{"formula": "Al3Sc", "sg": "Pm-3m", "case": "P substituting for Al", "xc": "RPBE", "remark": "not checked against measurements", "ΔE_f relative to the most stable P site (Al-rich limit set by E_f = 0 for a native defect) [eV]": 0.05, "ΔE_f relative to the most stable P site (Sc-rich limit set by E_f = 0 for a native defect) [eV]": 0.00, "formation energy above that of the most favorable P site, for chemical potentials at the middle of their allowed range [eV]": 0.00}
{"formula": "TiSi2", "sg": "Cmcm", "case": "off-center P on the Ti site", "xc": "PBEsol", "remark": "not checked against measurements", "ΔE_f relative to the most stable P site (Ti-rich limit set by E_f = 0 for a native defect) [eV]": 4.71, "ΔE_f relative to the most stable P site (Si-rich limit set by E_f = 0 for a native defect) [eV]": 0.92, "formation energy above that of the most favorable P site, for chemical potentials at the middle of their allowed range [eV]": 2.82}
{"formula": "Au", "sg": "Fm-3m", "case": "substitutional P", "xc": "PBEsol", "remark": "not checked against measurements", "formation energy above that of the most favorable P site [eV]": 0.00}
{"formula": "W", "sg": "Im-3m", "case": "interstitial P", "xc": "RPBE", "remark": "not checked against measurements; may not be converged with the cell's size", "formation energy above that of the most favorable P site [eV]": 4.05}
{"formula": "NiSi", "sg": "Pnma", "case": "interstitial P", "xc": "RPBE", "remark": "not checked against measurements; a host atom left its site as it relaxed", "ΔE_f relative to the most stable P site (Ni-rich limit set by E_f = 0 for a native defect) [eV]": 4.44, "ΔE_f relative to the most stable P site (Si-rich limit set by E_f = 0 for a native defect) [eV]": 2.60, "formation energy above that of the most favorable P site, for chemical potentials at the middle of their allowed range [eV]": 3.50}
{"formula": "MoSi2", "sg": "I4/mmm", "case": "interstitial P", "xc": "RPBE", "remark": "not checked against measurements; may not be converged with the cell's size", "ΔE_f relative to the most stable P site (Mo-rich limit set by E_f = 0 for a native defect) [eV]": 6.57, "ΔE_f relative to the most stable P site (Si-rich limit set by E_f = 0 for a native defect) [eV]": 3.90, "formation energy above that of the most favorable P site, for chemical potentials at the middle of their allowed range [eV]": 5.24}
{"formula": "VSi2", "sg": "P6222", "case": "off-center P on the V site", "xc": "PBEsol", "remark": "not checked against measurements", "ΔE_f relative to the most stable P site (V-rich limit set by E_f = 0 for a native defect) [eV]": 5.64, "ΔE_f relative to the most stable P site (Si-rich limit set by E_f = 0 for a native defect) [eV]": 0.32, "formation energy above that of the most favorable P site, for chemical potentials at the middle of their allowed range [eV]": 2.98}
{"formula": "TaSi2", "sg": "P6222", "case": "interstitial P", "xc": "PBEsol", "remark": "not checked against measurements", "ΔE_f relative to the most stable P site (Ta-rich limit set by E_f = 0 for a native defect) [eV]": 5.21, "ΔE_f relative to the most stable P site (Si-rich limit set by E_f = 0 for a native defect) [eV]": 3.16, "formation energy above that of the most favorable P site, for chemical potentials at the middle of their allowed range [eV]": 4.18}